Computed values

Formula & Symmetry & Method & Computed band gap with spin-orbit coupling [eV] & measured \\
\hline
Sr4Ca3Sn3N2 & Cmmm, No. 65 & r2SCAN meta-GGA & 0.00 & - \\
RbAcAu2Sb2 & P-3m1, No. 164 & HSE06 hybrid DFT & 0.00 & - \\
Cs3Ag2HgF9 & P-3m1 & r2SCAN meta-GGA & 0.00 & - \\
U3Au3Sn4 & I-43d, No. 220 & r2SCAN meta-GGA & 0.00 & band gap = 0 eV (Y3Au3Sb4 type, a metal, no gap) \\
Ta2MnRu5B2 & P4/mbm, No. 127 & r2SCAN meta-GGA & 0.00 & - \\
Y4SbTe2S & P2/m & r²SCAN+rVV10 & 0.00 & - \\
CsInO & Cmce, No. 64 & HSE06 hybrid DFT & 0.00 & - \\
YHfPt & Pnma, No. 62 & r2SCAN meta-GGA & 0.00 & - \\
ordered TiTe0.5S1.5 & Pm, No. 6 & HSE06 hybrid DFT & 0.00 & - \\
ZrTa2Se6 & C2/m, No. 12 & HSE06 hybrid DFT & 0.00 & - \\
YAu4Si2 & Cmmm, No. 65 & r2SCAN meta-GGA & 0.00 & - \\
LaScTaIr2 & I-4m2, No. 119 & r2SCAN meta-GGA & 0.00 & - \\
Sc4SnSe3 & I4/mmm, No. 139 & HSE06 hybrid DFT & 0.00 & - \\
Fe3PtAl4 & Pmmm, No. 47 & r2SCAN meta-GGA & 0.00 & - \\
delta-Ti3Hg & Pm-3m, No. 221 & r2SCAN meta-GGA & 0.00 & - \\
Pb2MgFeO6 & R3, No. 146 & r²SCAN+U & 0.00 & - \\
Sc3Au2In2 & Cmmm, No. 65 & r2SCAN meta-GGA & 0.00 & - \\
Pd5AuP2 & Immm, No. 71 & r2SCAN meta-GGA & 0.00 & - \\
NH4CmP4O12 & C2/c & r2SCAN meta-GGA & 3.93 & - \\
Ba2Pd6AuBi & R-3, No. 148 & HSE06 hybrid DFT & 0.00 & - \\
LaPd2Au3 & P6/mmm & r2SCAN meta-GGA & 0.00 & - \\
VMnNiPt & Pmmm, No. 47 & r2SCAN meta-GGA & 0.00 & - \\
BiV5O10 & P1, No. 1 & HSE06 hybrid DFT & 0.94 & - \\
Sn3Te2Se & Immm, No. 71 & HSE06 hybrid DFT & 0.15 & - \\
ScPdCuAu & F-43m, No. 216 & r2SCAN meta-GGA & 0.00 & - \\
CuRh2Te4 & Fd-3m, No. 227 & HSE06 hybrid DFT & 0.00 & - \\
SnSbTe3 & P21/m & HSE06 hybrid DFT & 0.00 & - \\
Fe6RhPt & P4/mmm, No. 123 & r2SCAN meta-GGA & 0.00 & - \\
Sr4RhI3 & P2/c, No. 13 & r²SCAN+rVV10 & 0.00 & - \\
Ba6BiSe2I3 & C2/m, No. 12 & HSE06 hybrid DFT & 0.00 & - \\
LaPdAuSn2 & I-4m2, No. 119 & r2SCAN meta-GGA & 0.00 & - \\
Au2ZrTe3 & P21/m, No. 11 & HSE06 hybrid DFT & 0.00 & - \\